Simulation summary

According to LAK, Sc2Pd3Pt (R-3m) (on the lattice of Sc2Co3Pt) has a density of states within about 0.2 eV of the Fermi level of 0.592 states/eV per atom.
According to AM05, Ni$_5$GeAl (No. 123) has a density of states within about 0.2 eV of the Fermi level of 0.954 states/eV per atom.
According to HSE06, the Zr-Co-Zn compound ZrCoZn (No. 63) (uniaxial [001] strain of +0.8%) has a density of states within about 0.2 eV of the Fermi level of 0.419 states/eV per atom, an energy relative to the unstrained cell of 0.465 meV/atom and a uniaxial stress, positive in tension of 1.269 GPa.
At the HISS level, the Fe-Pd-Cu compound FePd$_2$Cu (No. 123) (+1.5% [001] uniaxial strain, lateral dimensions fixed) (remark: doubtful: it relaxed to a cell whose proportions differ from the given one's by over 8%) shows a density of states within about 0.2 eV of the Fermi level of 0.201 states/eV per atom, a spin polarisation near the Fermi level of -9.46 %, a largest spin moment on one atom of 3.642 μB and a uniaxial stress, positive in tension of 4.260 GPa.
At the PBEsol level, L12 NbRu3 (Pm-3m) (-1.6% biaxial strain in the (111) plane) shows a density of states within about 0.2 eV of the Fermi level of 1.036 states/eV per atom, a mean Fermi velocity of 5.095 10⁵ m/s, an energy relative to the unstrained cell of 14.80 meV/atom and a mean in-plane stress, positive in tension of -10.75 GPa.
At the OFR2 level, the Ru-Al compound RuAl$_3$ (No. 59) shows a density of states within about 0.2 eV of the Fermi level of 0.616 states/eV per atom.
At the HSE06 level, Zr$_2$NbAuN (zirconium niobium gold nitride) (No. 123) shows a density of states within about 0.2 eV of the Fermi level of 0.384 states/eV per atom.
According to r²SCAN, the Ti-Mo compound Ti$_4$Mo (No. 87) has a density of states within about 0.2 eV of the Fermi level of 1.491 states/eV per atom.
At the r²SCAN level, Hf2ScN (P63/mmc) (-1.2% uniaxial strain along [11-20]) shows a density of states within about 0.2 eV of the Fermi level of 0.832 states/eV per atom, an energy relative to the unstrained cell of 1.912 meV/atom and a uniaxial stress, positive in tension of -2.844 GPa.
At the HSE06 level, Heusler Co$_2$MnSb (at p = 1.5 GPa) shows a density of states within about 0.2 eV of the Fermi level of 0.184 states/eV per atom, a spin polarisation near the Fermi level of 56.85 % and a largest spin moment on one atom of 3.857 μB.
At the WC level, L12 TiIr3 (Pm-3m) (-1% biaxial strain in the (111) plane) shows a density of states within about 0.2 eV of the Fermi level of 0.667 states/eV per atom and a mean Fermi velocity of 4.919 10⁵ m/s.
At the LDA level, Ga$_3$AlP$_2$Sb$_2$ (No. 160) (cell parameters taken from Ga$_3$AlP$_2$As$_2$) shows a density of states within about 0.2 eV of the Fermi level of 0.062 states/eV per atom.
According to HSE06, the Al-Zr compound AlZr$_3$ (No. 25) has a density of states within about 0.2 eV of the Fermi level of 0.762 states/eV per atom and a mean Fermi velocity of 2.820 10⁵ m/s.
At the HISS level, Hf$_2$TiSi$_6$ (hafnium titanium silicide) (No. 21) shows a density of states within about 0.2 eV of the Fermi level of 0.290 states/eV per atom.
According to vdW-DF3-opt2, Ga$_2$AlPSb$_2$ (No. 156) has a density of states within about 0.2 eV of the Fermi level of 0.049 states/eV per atom.
According to LDA, the V-Ru compound V$_3$Ru (No. 225) has a density of states within about 0.2 eV of the Fermi level of 0.538 states/eV per atom and a mean Fermi velocity of 5.153 10⁵ m/s.
At the HSE06 level, the Ti-Al compound TiAl$_5$ (No. 12) shows a density of states within about 0.2 eV of the Fermi level of 0.461 states/eV per atom.
At the MGGAC level, AgAuCuSbSe$_4$ (No. 16) shows a density of states within about 0.2 eV of the Fermi level of 0.671 states/eV per atom.
At the LDA level, Co$_2$AlGe$_2$ (cobalt aluminum germanide) (No. 164) (under biaxial strain of -2% in the (0001) plane) shows a density of states within about 0.2 eV of the Fermi level of 0.340 states/eV per atom, an energy relative to the unstrained cell of 9.250 meV/atom and a mean in-plane stress, positive in tension of -5.766 GPa.
At the OFR2 level, the Nb-Ti-Ru compound NbTi$_2$Ru$_3$ (No. 123) (cell parameters taken from ZrTi$_2$Ru$_3$) shows a density of states within about 0.2 eV of the Fermi level of 0.625 states/eV per atom.
According to LDA, orthorhombic copper germanium selenide has a density of states within about 0.2 eV of the Fermi level of 0.151 states/eV per atom.
According to vdW-DF-cx, WRuN$_2$ (tungsten ruthenium nitride) (No. 156) has a density of states within about 0.2 eV of the Fermi level of 0.569 states/eV per atom and a mean Fermi velocity of 3.748 10⁵ m/s.
According to LDA, VB$_3$ (vanadium boride) (No. 166) has a density of states within about 0.2 eV of the Fermi level of 0.252 states/eV per atom.
According to PBEsol, Sr$_2$Ir$_2$GaGe (strontium iridium gallium germanide) (No. 99) has a density of states within about 0.2 eV of the Fermi level of 0.511 states/eV per atom, a shear modulus (Hill average) of 37.92 GPa, a Young's modulus (Hill average) of 91.46 GPa, an elastic constant C11 of 151.3 GPa, an elastic constant C12 of 42.34 GPa and an elastic constant C13 of 27.51 GPa.
According to r2SCAN+SOC, Ti$_2$SiN (No. 194) has a density of states within about 0.2 eV of the Fermi level of 0.333 states/eV per atom.
At the PBEsol level, PdNi5 (P-6m2) shows a density of states within about 0.2 eV of the Fermi level of 2.001 states/eV per atom, a spin polarisation near the Fermi level of -81.79 %, a shear modulus (Hill average) of 76.53 GPa, a Young's modulus (Hill average) of 205.6 GPa, an elastic constant C11 of 341.6 GPa and an elastic constant C12 of 165.8 GPa.
According to PBEsol, CoMn (Pm-3m) has a density of states within about 0.2 eV of the Fermi level of 0.896 states/eV per atom, a mean Fermi velocity of 3.177 10⁵ m/s, a spin polarisation near the Fermi level of 80.84 % and a largest spin moment on one atom of 2.731 μB.
According to LDA, La$_2$CuNiSb$_2$ (lanthanum copper nickel antimonide) (No. 187) has a density of states within about 0.2 eV of the Fermi level of 0.888 states/eV per atom.
At the r2SCAN-L level, Co2AgSn4 (R-3m) shows a density of states within about 0.2 eV of the Fermi level of 0.558 states/eV per atom.
At the optB88-vdW level, the Sc-Zr compound Sc$_3$Zr (No. 25) shows a density of states within about 0.2 eV of the Fermi level of 1.736 states/eV per atom and a mean Fermi velocity of 1.774 10⁵ m/s.
According to rVV10, TiSn$_2$Se$_6$ (titanium tin selenide) (No. 12) has a density of states within about 0.2 eV of the Fermi level of 0.365 states/eV per atom.
According to PBEsol+SOC, omega-phase zirconium has a density of states within about 0.2 eV of the Fermi level of 1.018 states/eV per atom and a mean Fermi velocity of 3.174 10⁵ m/s.